- SrYAl4 (F-43m), +1% biaxial strain in the (110) plane, other dimensions held: DFT-HSE06 density of electronic states g(E) within roughly 0.2 eV on either side of the Fermi level 0.465 states/eV per atom, elastic strain energy 2.139 meV atom⁻¹, ⟨σ∥⟩ (tension positive) 1.566 GPa
- ZrAlC (P4/nmm): LAK density of electronic states g(E) within roughly 0.2 eV on either side of the Fermi level 0.304 states/eV per atom
- ZrTaIr2 (Pm): DFT (LDA) density of electronic states g(E) within roughly 0.2 eV on either side of the Fermi level 0.644 states/eV per atom, mean carrier speed at the Fermi energy 3.846 10⁵ m/s
- DyIrSi3 (I4mm), +1% uniaxial strain along [100]: DFT-PBEsol density of electronic states g(E) within roughly 0.2 eV on either side of the Fermi level 1.622 states/eV per atom, electron spin polarization in an energy window around EF -84.49 %, largest atomic spin magnetic moment 4.661 μB, elastic strain energy 0.894 meV atom⁻¹, stress along the uniaxial loading direction (positive for tension) 1.633 GPa; vs expt.: unstrained DyIrSi3 (I4mm): ordered moment = 8.7 μB (for Dy, average moment, incommensurate modulated structure, 161Dy Mossbauer)
- VFeCoSn (F-43m): AM05 density of electronic states g(E) within roughly 0.2 eV on either side of the Fermi level 0.610 states/eV per atom, mean carrier speed at the Fermi energy 1.698 10⁵ m/s, electron spin polarization in an energy window around EF 78.30 %, Hill-averaged shear modulus GH 63.08 GPa, Young's modulus E in the Hill approximation 171.7 GPa, elastic stiffness coefficient c11 262.7 GPa
- Ti4Pt (R-3m): DFT-r2SCAN density of electronic states g(E) within roughly 0.2 eV on either side of the Fermi level 1.240 states/eV per atom, polarization-averaged intraband plasma energy 3.653 eV, intraband plasma energy for polarisation parallel to the basal plane 3.901 eV, direction-averaged ρλ 10.63 10⁻¹⁶ Ω m², product of resistivity and electron mean free path in the ab plane 8.996 10⁻¹⁶ Ω m², ρλ product along [001] 16.72 10⁻¹⁶ Ω m²
- Mg2Y2LuIn (P-3m1), +1.5% biaxial strain in the (0001) plane: r²SCAN+SOC density of electronic states g(E) within roughly 0.2 eV on either side of the Fermi level 0.731 states/eV per atom, elastic strain energy 5.086 meV atom⁻¹, ⟨σ∥⟩ (tension positive) 1.987 GPa
- V2CO (I41/amd), on the lattice of Ti2CO: HISS density of electronic states g(E) within roughly 0.2 eV on either side of the Fermi level 0.381 states/eV per atom